First-principles data

Calculations on a Ca-on-Hf substitution paired with a Li interstitial in m-HfO₂ (charge 0, spin 1/2, about C1 symmetry, nucleus: Hf with 7 O at 2.07 to 2.17 Å, 2.07 Å from the atom with the most spin) with r²SCAN on HSE06 geometries (remark: this charge is never the stable one; the isotropic part lacks core polarization) yield a ¹⁷⁷Hf Fermi contact hyperfine interaction of -20.8 MHz and a ¹⁷⁷Hf anisotropic hyperfine parameter b (A∥ = a + 2b) of 0.80 MHz.